First-principles data

When hcp Ru(10-10) dosed at random with F to 7.6 atoms/nm² and then annealed (mean of 2 samples, cut with its top layer 0.78 Å above the next, 92 Å² surface cell) is calculated with r2SCAN, the average Ru-F bonding distance, added atoms to substrate atoms is 2.14 angstrom.